First-principles data

With PBEsol+DMFT, we obtain for Cl3 F1 Rb2 V1 [Immm, orthorhombic] (remark: not the ground state) a calculated energy band gap of 3.3 eV.

With r²SCAN+D3(BJ), we obtain for Bi1 Sb5 Se1 Te8 [Cm, monoclinic] a calculated energy band gap of 0.4 eV.

Calculations on a K2 O4 U1(001) slab [I4/mmm, tetragonal] (6.6 Å film) with hybrid DFT (HSE06) yield a calculated energy band gap of 4.0 eV.

With GW (G0W0@HSE06), we obtain for As1 Ga1 [P4₂/mnm, tetragonal] a calculated energy band gap of 1.4 eV. Experimentally, As1 Ga1 (cubic, F-43m) has a band gap of 1.42 eV (direct).